Computed values

Formula, Case, Method, Remark, Result
"NaCl-type GaN with Hf on 18.8% of cation sites, compensated by 6.25% cation-site vacancies", "unstressed, disorder represented by a single Ga36Hf9N48 quasirandom cell", HSE06 on r²SCAN+rVV10 geometries, this method missed its lab check, theoretical band gap Eg (counting any defect levels) 3.0 eV
amorphous InGaZnO4 (cooled at 270 K/ps), "In atom (with a share of the trapped electrons; neighbours O at 2.12, 2.14 and 2.18 Å; nearest metal In at 2.90 Å; 3.11 Å from the defect) at interstitial H (charge -1; as a hydroxyl; nearest metals Ga at 2.5 Å, Ga at 2.6 Å, Zn at 2.6 Å, In at 2.7 Å and Ga at 2.8 Å)", r2SCAN meta-GGA, "not checked against measurements; a learned potential made the glass; it may ionize in a larger cell; metals trap two of the electrons, and in HSE06 such forms are almost never as stable as charge +1; includes a lasting rearrangement of the glass; without the cell's charged background, about 0.2 eV higher per unit of positive charge; with the core hole its sign may differ", "initial-state In 1s core-level shift (CLS) from the mean In binding energy in the defect-free film 0.13 eV; ΔEB(In 1s, initial state) with respect to the same site in the defect-free cell 0.04 eV"
wurtzite AlN with Mg on 16.7% of the cation sites and Si on 16.7% of the cation sites, "(0001) film at +2% biaxial strain, one quasi-random Al32Mg8Si8N48 cell", r²SCAN+rVV10, -, mean BEC of N perpendicular to c -2.53 e; mean transverse (Born) effective charge Z*T of N for displacement and polarization along c -2.68 e
Ni(cyclo[CCHCHCHCH]) adsorbed on Ni(111), -, RPBE//rev-vdW-DF2, the same calculation in rev-vdW-DF2 missed its lab check, formation energy w.r.t. Ni(s) + CH4(g) + H2(g) 7.58 eV